Simulation summary

intermetallic ScTiCo₄ in F4̄3m
functional: PBEsol
Poisson's ratio from the Hill-averaged bulk and shear moduli: 0.295
vL (polycrystal): 6.699 km/s
speed of sound (shear waves, polycrystal): 3.613 km/s
Debye temperature from elastic wave velocities: 521.1 K

HfRuIrGa in F-43m
functional: r2SCAN
Poisson's ratio from the Hill-averaged bulk and shear moduli: 0.286
vL (polycrystal): 5.144 km/s
speed of sound (shear waves, polycrystal): 2.815 km/s
Debye temperature from elastic wave velocities: 376.9 K

intermetallic V₇Cu in Im3̄m
functional: PBEsol
Poisson's ratio from the Hill-averaged bulk and shear moduli: 0.370
vL (polycrystal): 6.274 km/s
speed of sound (shear waves, polycrystal): 2.848 km/s
Debye temperature from elastic wave velocities: 409.8 K

ZnSr₂SeO₆ in Fm3̄m
functional: MACE-MPA-0+D3(BJ) (machine-learned potential)
Poisson's ratio from the Hill-averaged bulk and shear moduli: 0.261
vL (polycrystal): 6.458 km/s
speed of sound (shear waves, polycrystal): 3.671 km/s
Debye temperature from elastic wave velocities: 531.9 K

niobium iridium silicide NbIrSi in F4̄3m
functional: r2SCAN
Poisson's ratio from the Hill-averaged bulk and shear moduli: 0.315
vL (polycrystal): 5.845 km/s
speed of sound (shear waves, polycrystal): 3.039 km/s
Debye temperature from elastic wave velocities: 391.5 K

HfAgInSn in Pmmm
functional: PBEsol
Poisson's ratio from the Hill-averaged bulk and shear moduli: 0.337
vL (polycrystal): 3.756 km/s
speed of sound (shear waves, polycrystal): 1.863 km/s
Debye temperature from elastic wave velocities: 228.6 K

AgS2 in Pa-3
functional: PBEsol
Poisson's ratio from the Hill-averaged bulk and shear moduli: 0.370
vL (polycrystal): 4.487 km/s
speed of sound (shear waves, polycrystal): 2.039 km/s
Debye temperature from elastic wave velocities: 256.8 K

intermetallic MnCoPtNi in Pmmm
functional: PBEsol
Poisson's ratio from the Hill-averaged bulk and shear moduli: 0.270
vL (polycrystal): 5.539 km/s
speed of sound (shear waves, polycrystal): 3.110 km/s
Debye temperature from elastic wave velocities: 451.7 K

intermetallic Ti₆ZnSn in Pm3̄
functional: PBEsol
Poisson's ratio from the Hill-averaged bulk and shear moduli: 0.276
vL (polycrystal): 5.904 km/s
speed of sound (shear waves, polycrystal): 3.283 km/s
Debye temperature from elastic wave velocities: 428.0 K

intermetallic LaGaAl in Amm2
functional: PBEsol
Poisson's ratio from the Hill-averaged bulk and shear moduli: 0.198
vL (polycrystal): 5.053 km/s
speed of sound (shear waves, polycrystal): 3.101 km/s
Debye temperature from elastic wave velocities: 354.4 K

barium gallium oxide Ba₃GaO in Pm3̄m
functional: PBEsol
Poisson's ratio from the Hill-averaged bulk and shear moduli: 0.293
vL (polycrystal): 3.350 km/s
speed of sound (shear waves, polycrystal): 1.812 km/s
Debye temperature from elastic wave velocities: 192.5 K

HfNi3 in Pm-3m
functional: HISS
Poisson's ratio from the Hill-averaged bulk and shear moduli: 0.294
vL (polycrystal): 5.302 km/s
speed of sound (shear waves, polycrystal): 2.865 km/s
Debye temperature from elastic wave velocities: 410.4 K